DFT results

Compound	Space group	Functional	Anisotropy constant K [MJ/m³]	Magnetic anisotropy ΔE [meV per magnetic atom]	Anisotropy field B_a [T]	Magnetic hardness parameter √(K/(μ₀M_s²))	Theoretical (BH)_max [kJ/m³]	measured
Co11TiY	Imm2	r2SCAN + spin-orbit coupling	0.66	0.061	1.3	0.72	315	Co11TiY (ThMn12 type, I4/mmm): magnetic anisotropy constant -0.47 MJ/m³